Simulation summary

| formula | symmetry | system | method | work function φ [eV] |
|---|---|---|---|---|
| TiCoAl | Cmcm | (001) surface, 6.0 Å film | HSE12s | 4.21 |
| MgPtCuIn | F-43m | (110) surface, 4.5 Å film | PBEsol | 3.87 |
| CaIrB(100) | C2/m, no. 12 | 10.5 Å film | HISS | 4.08 |
| Sc5ZrSb6(010) | C2/m, no. 12 | 6.1 Å film | r²SCAN | 4.02 |